Simulation summary

compound; symmetry; case; method; remark; formation energy [eV]
Pt4SSe6Te; Cm; V_{Pt}⁰ (site 3 of 4), 24-atom cell, from the pure elements; PET-OMAD-S (machine-learned potential); doubtful: it includes the strain energy of another functional's geometry; 3.13
Ca2GaAl2; C2/m; V_{Al}⁰ (4-fold site), 30-atom cell, from the pure elements; DFT (r2SCAN); -; 1.25
TiMnRh2; P4/mmm; Mn_{Rh}⁰, 32-atom cell, from the pure elements; DFT (r2SCAN); -; 1.70
Ti2CN; P-1; N_{C}⁰ (site 1 of 2), 24-atom cell, from the pure elements; DFT (PBEsol); -; -1.94
SnPtSSe3; P3m1; H_{i}⁰, 24-atom cell, from the pure elements; MACE-MPA-0 (machine-learned potential); doubtful: it includes the strain energy of another functional's geometry; 0.08
V3PdCu; I4mm; Cu_{Pd}⁰, 25-atom cell, from the pure elements; hybrid DFT (HSE06); doubtful: it includes the strain energy of another functional's geometry; 0.93
MgAu5Bi; P4/mmm; neutral Au interstitial, 28-atom cell, from the pure elements; PET-MAD-S 1.6 (machine-learned potential); -; -0.14
Sr4ScTi3O12; Im-3m; Sr_{Ti}⁰, 40-atom cell, from the pure elements; PET-OMAD-S (machine-learned potential); -; 11.02
CdIn4Sb4Se; Cm; Ar_{i}⁰, 30-atom cell, from the pure elements; DFT (PBEsol); -; 1.51
NaRuBi2O6; R3; Na_{i}⁰, 30-atom cell, from the pure elements; rev-vdW-DF2; doubtful: it includes the strain energy of another functional's geometry; 0.09
InAl5As6; C2; V_{In}⁰, 48-atom cell, from the pure elements; TM; doubtful: it includes the strain energy of another functional's geometry; 3.68
BaRuPtO6; P312; O_{i}⁰, 27-atom cell, from the pure elements; DFT (r2SCAN); -; 0.76
HgZnSe2; P1; Zn_{Hg}⁰ (site 1 of 2), 32-atom cell, from the pure elements; MS2; doubtful: it includes the strain energy of another functional's geometry; -0.85
Sn3GeSi10; R3m; V_{Sn}⁰ (site 1 of 3), 42-atom cell, from the pure elements; rev-vdW-DF2; doubtful: it includes the strain energy of another functional's geometry; 0.89
TaWMoP3; R3; neutral W vacancy, 24-atom cell, from the pure elements; DFT (PBEsol); -; 1.89
Ga2PSb; P1; neutral H interstitial, 32-atom cell, from the pure elements; hybrid DFT (HSE06); doubtful: it includes the strain energy of another functional's geometry; 1.96
In2PSb; P3m1; In_{P}⁰ (site 2 of 3), 36-atom cell, from the pure elements; DFT (PBEsol); -; 1.73
CuN3C3H4Cl; P-1; Cu_{C}⁰ (site 1 of 3), 24-atom cell, from the pure elements; r2SCAN+D3(BJ); -; 2.96
LiTaCoAl; F-43m; Li_{Ta}⁰, 32-atom cell, from the pure elements; DFT (r2SCAN); -; 2.04
TiTaNb3; P-1; neutral Ti vacancy, 30-atom cell, from the pure elements; r2SCAN+SOC; doubtful: it includes the strain energy of another functional's geometry; 2.97
BaLaF5; C2/c; La_{Ba}⁰, 28-atom cell, from the pure elements; DFT (PBEsol); -; 1.82
GaAlAsSb; R3m; As_{Sb}⁰ (next to 1 Al and 3 Ga), 32-atom cell, from the pure elements; DFT (PBEsol); -; -0.43
MgAg2AsS4; I-4; V_{As}⁰, 32-atom cell, from the pure elements; DFT (r2SCAN); -; 1.58
In5Al2PAs6; I-4m2; In_{i}⁰, 28-atom cell, from the pure elements; DFT (PBEsol); -; 2.33
Nb3Mo3CN5; P3m1; neutral C-on-N antisite (site 5 of 5), 48-atom cell, from the pure elements; MS-B86bl; doubtful: it includes the strain energy of another functional's geometry; 0.39
Hf4Zr2C3N3; Pmm2; V_{Hf}⁰ (site 3 of 4), 24-atom cell, from the pure elements; PET-MAD-S 1.6 (machine-learned potential); -; 6.14
TaWN; P31m; V_{N}⁰ (site 1 of 2), 27-atom cell, from the pure elements; hybrid DFT (HSE06); doubtful: it includes the strain energy of another functional's geometry; 1.64
In2Al3N5; R3m; neutral Al vacancy (site 2 of 3), 40-atom cell, from the pure elements; DFT (r2SCAN); -; 9.07
RbKI2O6; Pm; V_{O}⁰ (3-fold site), 30-atom cell, from the pure elements; hybrid DFT (HSE06); doubtful: two programs disagree under PBEsol; 1.40
Au5Ag6Cu; Immm; V_{Ag}⁰ (next to 4 Ag, 6 Au and 2 Cu), 36-atom cell, from the pure elements; DFT (r2SCAN); -; 0.69
VNi7; P-6m2; Vac_{Ni}⁰ (site 2 of 3), 24-atom cell, Ni-rich; optB86b-vdW; doubtful: it includes the strain energy of another functional's geometry; 1.54
Zr2Ru3PdSi3; Amm2; V_{Ru}⁰ (site 2 of 2), 36-atom cell, from the pure elements; BEEF-vdW; doubtful: it includes the strain energy of another functional's geometry; 1.60